DFT results

TiTa₃C₄ (titanium tantalum carbide) (space group I4/mmm), (001)-oriented surface by r²SCAN -> surface energy γ 1.70 J/m²
Pb₂ZrS₄ (lead zirconium sulfide) (space group Pbam) by r²SCAN -> calculated smallest direct band-gap energy Eg,dir 1.48 eV